| formula | space group | functional | E_form [eV atom⁻¹] |
|---|---|---|---|
| Zn₁₁MnY | C2/m | r²SCAN | -0.21 |